Simulation summary

Crystal  Space group  Case  experimental value  Theory  Remark  Electron affinity [eV]
trigonal ScCu₂GaO₄(112̄0) surface  P3̄m1, #164  t_film = 6.2 Å  -  HSE  -  2.7
CsO3Cl  Pmn21  (100) surface, 9.8 Å film  -  GGA-PBEsol  -  1.1
monoclinic SiGeO₄(1 0 0) surface  P2₁, #4  t_film = 4.4 Å  -  TPSS  -  4.1
KF  Fm-3m  (110) surface, 15.0 Å film  -  GGA-PBEsol  -  0.8
4H-SnS2  P63mc  sheet, 3 layers  SnS2 (P-3m1): electron affinity 4.24 eV  r²SCAN  -  5.3
PtTeSe  -  sheet  -  HSE  doubtful  3.7
GaS  R3m  sheet, 2 layers  -  HSE06@PBE  -  3.6
wurtzite CdO(112̄0) surface  -  t_film = 7.3 Å  -  r2SCAN+D3(BJ)  -  5.1
InGaAlAs₃  -  (101̄0)-oriented slab, approximately 7 Å thick, indexed in the ordered unit cell, with Sb on the outermost As sites  -  HSE03  -  3.7
beta-GaSe  P63/mmc  sheet, 3 layers  GaSe (phase not stated): electron affinity 3.35 eV  r²SCAN  -  3.8
monoclinic GaAl₃N₄(0 1 0) surface  Cm, #8  t_film = 4.7 Å  -  HSE06@PBE  -  3.3
monoclinic Pt₃SSe₅  Cm, #8  free-standing 2D crystal, number of layers: 2  -  PBE+D3(BJ)  doubtful  4.8
orthorhombic SiO₂(0 1 0) surface  Pna2₁, #33  t_film = 7.1 Å  SiO2 (amorphous): electron affinity 0.9 eV (298 K)  GGA-PBEsol  -  4.4
rock-salt YN(0 0 1) surface  -  t_film = 17.2 Å  -  SCAN  -  2.8
Al8Te2Se3S3  Cm  sheet, 1 layer  -  DFT-LDA  doubtful  4.1
ZnSnAs2  P3m1  (11-20) surface, 4.2 Å film  -  GGA-PBE  -  4.0
θ-Al2O3  C2/m  (110) surface, 11.4 Å film  Al2O3 (amorphous): electron affinity 3 eV  GGA-PBE  -  3.1
monoclinic GeSi₂C₂Sn(0 1 0) surface  Cm, #8  t_film = 3.5 Å  -  GGA-PBEsol  -  3.7
orthorhombic Bi₂Se₃(1 0 0) surface  Pnma, #62  t_film = 5.8 Å  -  r2SCAN+rVV10  -  4.4
Pb2SeS  -  sheet  -  GGA-PBE  -  3.1
tetragonal Ga₂AlP₂As(1 0 0) surface  I4̄m2, #119  t_film = 7.8 Å  -  GGA-PBEsol  -  4.3
monoclinic Pt₂SSe₃  Pm, #6  free-standing 2D crystal, 1 ML  -  DFT-LDA  doubtful  4.5
bronze-phase TiO₂(1 0 0) surface  -  t_film = 5.8 Å  TiO2 (phase not stated): electron affinity 4.1 eV (from conduction band minimum versus vacuum)  DFT-LDA  -  4.9
monoclinic Na₂PS₃(1 1 0) surface  C2/m, #12  t_film = 11.1 Å  -  HSE06@PBE  -  1.7